crystal  system  theory  remark  stable charge across the gap of Si [e]
a Si dangling bond (backed by three O) with added SH near the interface of SiO2 on Si(110)  4.3 Å into the amorphous SiO2 from interface 2  r2SCAN  one site in one model; shallow levels aren't counted; a lower structure may be missing  0.00
O vacancy near the interface of HfO2/SiO2 on Si(001) (model 2)  0.6 Å inside a-SiO2, from interface 3, the second interface of SiO2 with HfO2, site with 1 Hf + 1 Si neighbours  TASK  one site in one model; shallow levels aren't counted  0.00
Si4O5N2 on Si(001)  Si dangling bond (backed by three Si, a model of the Pb1 centre) with Sb in place of the Si near the interface, 1.1 Å into the Si from interface 2  r2SCAN  one site in one model; shallow levels aren't counted  0.00
B on Si's site with added H near the interface of HfO2 on Si(001)  8.6 Å into the Si from interface 1, the upper (001) face of Si against HfO2  r2SCAN  one site in one model; shallow levels aren't counted  0.00